With WC, we obtain for Zr incorporated on the La sublattice in La2FeSnO6 (space group R-3, no. 148) (1 in 6) (remark: not the ground state; doubtful: it includes the strain energy of another functional's geometry) a substitutional energy of 0.25 eV. Calculations on Lu incorporated on the Sr sublattice in Sr2MgTeO6 (space group C2/m, no. 12) (1 in 6) with r²SCAN+D3(BJ)+SOC (remark: doubtful: it includes the strain energy of another functional's geometry) yield a substitutional energy of 1.05 eV. Calculations on Pb incorporated on the Mo sublattice in D019 MoIr3 (1 in 6) with LAK (remark: doubtful: it includes the strain energy of another functional's geometry) yield a substitutional energy of 3.38 eV. With MACE-MPA-0 (machine-learned potential), we obtain for Fe incorporated on the Ni sublattice in PtNiCu2 (space group I4/mmm, no. 139) (1 in 8) a substitutional energy of -0.03 eV.